Formula & Space group & Method & E$_{form}$ [eV per atom] \\
\hline
BaTa$_2$S$_6$ & P$\bar{3}$1m & HSE06 hybrid DFT & -1.3 \\
LaAu$_2$In$_2$ & I4/mmm & PET-OMat-S (machine-learned potential) & -0.6 \\